First-principles data

Sc on Zr's site in amorphous ZrO2 was studied in hybrid DFT (HSE06) (remark: this method failed its lab check; a learned potential made the glass), where its σ[ε(0/-1)] over sites, level referenced to the VBM equals 0.20 eV. Within r2SCAN+rVV10, amorphous (Sc₂O₃)₀.₁₉₁(TiO₂)₀.₃₅₅(ZrO₂)₀.₃₂₉(La₂O₃)₀.₁₂₅ (remark: a learned potential made the glass; this method failed its lab check; its conductivities tend to be low) is found to have a κAF at 100 K of 0.446 W/(m K), a κAF at 150 K of 0.646 W/(m K), a κAF at 200 K of 0.790 W/(m K), a κAF at 250 K of 0.892 W/(m K), a κAF at 400 K of 1.05 W/(m K) and a κAF at 500 K of 1.10 W/(m K).